| compound | symmetry | theory | volume per atom [Å^3/atom] |
|---|---|---|---|
| Hf2OBr5 | No. 139 | r2SCAN meta-GGA | 32 |